Calculated properties

When the reaction CH3CH2I* → C2H5* + I* on Ru(0001) precovered with 9.8 CO per nm² (1.02 nm² cell) is calculated with harmonic transition-state theory on optB88-vdW//rev-vdW-DF2 (remark: the same calculation in rev-vdW-DF2 missed its lab check on clean surfaces' barriers; any barrier to entering the layer is left out), the log10 of the reaction probability per collision from the gas (300 °C, if the layer doesn't block it) is 0.0.